{"compound": "amorphous InGaZnO4", "system": "O atom (bonded to 1 In and 2 Ga; 3.03 Å from the defect) at interstitial H (charge -1; as a hydroxyl; nearest metals Ga at 2.2 Å, Zn at 2.3 Å, Ga at 2.7 Å, Ga at 2.7 Å and In at 3.0 Å)", "method": "HSE06 on r2SCAN geometries", "remark": "such values missed their lab check; a learned potential made the glass; metals trap two of the electrons, and in HSE06 such forms are almost never as stable as charge +1", "NQCC C_Q for ¹⁷O [MHz]": 5.30}